Within HISS, V_O near the a-SiO2/a-InGaZnO4 interface, model 2 (at a depth of 4.4 Å in amorphous SiO2 from interface 1, 2-fold coordinated by Si) (remark: one site in one model; a metastable level in HSE06; the same calculation in HSE06 missed its lab check) is found to have a (+1/0) charge transition level above the VBM of amorphous InGaZnO4 of 1.98 eV. a Ga vacancy with added H near the interface of amorphous Al2O3 on amorphous InGaZnO4 (at a depth of 2.2 Å in amorphous InGaZnO4 from interface 1) was studied in HSE06 (remark: one site in one model; a metastable level; the passivant doesn't stay bonded at the defect; includes a wider rearrangement of the stack; an unsure charge correction; its depth differs with its charge; this method missed its lab check), where its (-1/-2) charge transition level above the VBM of amorphous InGaZnO4 equals 1.38 eV. Si-on-Hf substitutional defect near the amorphous HfO2/amorphous InGaZnO4 heterointerface (at a depth of 2.5 Å in amorphous HfO2 from interface 2, 6-fold coordinated by O) was studied in HSE06 (remark: one site in one model; includes a wider rearrangement of the stack; this method missed its lab check), where its (+2/0) charge transition level above the VBM of amorphous InGaZnO4 equals 1.45 eV, its thermodynamic transition level (+2/0), energy below the conduction band minimum of amorphous InGaZnO4 equals 1.17 eV, its (+2/0) charge transition level above the VBM of amorphous HfO2 equals 0.99 eV and its thermodynamic transition level (+2/0), energy below the conduction band minimum of amorphous HfO2 equals 4.57 eV.